Calculated properties

At the HSE06 with spin–orbit coupling level, positive charge carriers (holes) in cubic Sr2CaWO6 shows a peak relaxation-time-normalized power factor at 300 K of 32 ×10¹⁰ W/(m K² s), a peak relaxation-time-normalized power factor at 600 K of 59 ×10¹⁰ W/(m K² s) and a peak relaxation-time-normalized power factor at 900 K of 70 ×10¹⁰ W/(m K² s).
At the r2SCAN with spin–orbit coupling level, mobile electrons in Li2Nb4O11 (space group C2/m, No. 12) shows a Seebeck coefficient α for a doping density of 1e+18/cm³ at 600 K of -668 μV/K, a Seebeck coefficient α for a doping density of 1e+19/cm³ at 600 K of -470 μV/K, a Seebeck coefficient α for a doping density of 1e+20/cm³ at 600 K of -271 μV/K and a Seebeck coefficient α for a doping density of 1e+21/cm³ at 600 K of -81 μV/K.
At the r2SCAN+U level, In2CrVO6 (space group R3, No. 146) (at 300 K) shows a frequency at which the normalised accumulated lattice thermal conductivity reaches 50% of 67 1/cm and a frequency at which the normalised accumulated lattice thermal conductivity reaches 90% of 148 1/cm.
At the r2SCAN level, α-V3S shows a highest lattice vibrational frequency of 460 1/cm, an arithmetic mean of the phonon frequencies of 260 1/cm, a Debye temperature from the mean lattice vibrational frequency of 499 K, a largest phonon DOS gap of 38 1/cm, a vibrational zero-point energy of 48.4 meV per atom and a specific heat at constant volume at 298 K of 0.469 J g⁻¹ K⁻¹.
At the r2SCAN level, chalcopyrite cadmium germanium phosphide shows a one-dimensional r.m.s. amplitude of vibration of cadmium atoms at 0 K of 0.044 Å, a one-dimensional r.m.s. amplitude of vibration of germanium atoms at 0 K of 0.041 Å and a one-dimensional r.m.s. amplitude of vibration of phosphorus atoms at 0 K of 0.049 Å.
At the r2SCAN with spin–orbit coupling level, electrons in BaPdTe (space group I41md) (remark: The undoped crystal's own electrons and holes change the coefficient by 10 μV/K or more up to 10¹⁸ per cm³ at 600 K and up to 10¹⁹ at 900 K, and the second set's often at heavier doping and lower temperature too. Those values, of which some even have their sign reversed, hang on the gap, and on giving electrons and holes the same relaxation time. r2SCAN usually makes a gap too narrow. HSE06 gives these bands a gap of 1.08 eV) shows a peak relaxation-time-normalized power factor at 300 K of 29 ×10¹⁰ W/(m K² s), a peak relaxation-time-normalized power factor at 600 K of 63 ×10¹⁰ W/(m K² s) and a peak relaxation-time-normalized power factor at 900 K of 84 ×10¹⁰ W/(m K² s).
According to r2SCAN, SrFe2OS2 (space group Pmmn, No. 59) (at 300 K) has a percentage ratio of third-order to harmonic forces under classical thermal sampling of 23, a percentage share of four-phonon interactions in the scattering of heat-conducting phonons of 8 and a percentage of lattice thermal conductivity from wave-like tunnelling of 3.
At the r2SCAN+rVV10 level, HgIn4Te3 (space group P2/c) shows a formation energy per atom of -0.29 eV/atom.
According to HSE06 with spin–orbit coupling, positive charge carriers (holes) in silver hexafluorogermanate (Ag2GeF6) (space group P2_1/c, No. 14) (remark: The holes are so heavy that they may hop rather than move in bands, which the calculation assumes) has a Seebeck coefficient α for a doping density of 1e+18/cm³ at 300 K of 811 μV/K, a Seebeck coefficient α for a doping density of 1e+19/cm³ at 300 K of 613 μV/K, a Seebeck coefficient α for a doping density of 1e+20/cm³ at 300 K of 415 μV/K and a Seebeck coefficient α for a doping density of 1e+21/cm³ at 300 K of 219 μV/K.
At the r2SCAN level, SrCa3Sn2 (space group Pmc21) shows a Frohlich constant for electrons of 0.482, a conduction-band polaron binding energy of 8.9 meV, an electron polaron effective mass of 0.26 mₑ, a hole–LO-phonon Fröhlich coupling αh of 0.698, a polaronic binding energy of a hole of 13 meV and a m_pol (holes) of 0.49 mₑ.
At the r2SCAN+U level, NiCoFeO4 (space group Imma) shows a one-dimensional r.m.s. amplitude of vibration of nickel atoms at 0 K of 0.037 Å, a one-dimensional r.m.s. amplitude of vibration of cobalt atoms at 0 K of 0.033 Å, a one-dimensional r.m.s. amplitude of vibration of iron atoms at 0 K of 0.037 Å and a one-dimensional r.m.s. amplitude of vibration of oxygen atoms at 0 K of 0.051 Å.
According to r2SCAN with spin–orbit coupling, holes in Ag2InAlTe4 (space group I-4) (remark: The undoped crystal's own electrons and holes change the coefficient by 10 μV/K or more up to 10¹⁸ per cm³ at 900 K, and the second set's often at heavier doping and lower temperature too. Those values hang on the gap, and on giving electrons and holes the same relaxation time. r2SCAN usually makes a gap too narrow. HSE06 gives these bands a gap of 1.32 eV) has a peak relaxation-time-normalized power factor at 300 K of 6.3 ×10¹⁰ W/(m K² s), a peak relaxation-time-normalized power factor at 600 K of 19 ×10¹⁰ W/(m K² s) and a peak relaxation-time-normalized power factor at 900 K of 33 ×10¹⁰ W/(m K² s).